First-principles data

With r²SCAN+D3(BJ), we obtain for the neutral V_Hf defect in HfSnTe4 (#36) (supercell of 36 atoms) a mean outward shift of the defect site's first shell of neighbours of -0.007 Å and a largest shift of a host atom of 0.386 Å.
Calculations on the neutral V_In defect in Ba2OsInO6 (#225) (supercell of 40 atoms) with r2SCAN (remark: not the ground state) yield a mean outward shift of the defect site's first shell of neighbours of 0.117 Å and a largest shift of a host atom of 0.117 Å.
Calculations on a neutral Nb-on-Pt antisite (next to 3 Nb and 9 Pt) in NbPt7 (C2/m) (32-atom cell) with r2SCAN yield a mean outward shift of the defect site's first shell of neighbours of -0.008 Å and a largest shift of a host atom of 0.159 Å.
With r2SCAN, we obtain for the neutral Al_Zn defect in Ag3Zn3Al (#176) (supercell of 28 atoms) a mean outward shift of the defect site's first shell of neighbours of 0.010 Å and a largest shift of a host atom of 0.029 Å.
Calculations on the neutral V_Cu defect in LaCu4In (#216) (supercell of 24 atoms) with r2SCAN yield a mean outward shift of the defect site's first shell of neighbours of 0.075 Å and a largest shift of a host atom of 0.152 Å.
With r2SCAN, we obtain for the neutral V_As defect (site 3 of 3) in Al7As5Sb2 (#8) (supercell of 28 atoms) a mean outward shift of the defect site's first shell of neighbours of -0.280 Å and a largest shift of a host atom of 0.803 Å.
Calculations on the neutral V_Ti defect (8-fold site) in Ti3MnPd4 (#123) (supercell of 32 atoms) with PBEsol yield a mean outward shift of the defect site's first shell of neighbours of -0.106 Å and a largest shift of a host atom of 0.132 Å.
Calculations on the neutral Ga_Li defect in LiRh4GaO8 (#216) (supercell of 56 atoms) with r2SCAN yield a mean outward shift of the defect site's first shell of neighbours of -0.125 Å and a largest shift of a host atom of 0.125 Å.
With r2SCAN, we obtain for the neutral Ni_Pt defect in ZrPtNi4 (#216) (supercell of 24 atoms) a mean outward shift of the defect site's first shell of neighbours of -0.020 Å and a largest shift of a host atom of 0.022 Å.
Calculations on the neutral Se_Au defect in LiLa2AuO2Se2 (#115) (supercell of 32 atoms) with r2SCAN yield a mean outward shift of the defect site's first shell of neighbours of 0.092 Å and a largest shift of a host atom of 0.637 Å.
With r2SCAN, we obtain for the neutral Se_Hg defect in HgZn2Se2Te (#156) (supercell of 24 atoms) a mean outward shift of the defect site's first shell of neighbours of -0.001 Å and a largest shift of a host atom of 0.553 Å.
Calculations on the neutral V_Ru defect in RuNi2Cu (#187) (supercell of 36 atoms) with r2SCAN yield a mean outward shift of the defect site's first shell of neighbours of -0.040 Å and a largest shift of a host atom of 0.082 Å.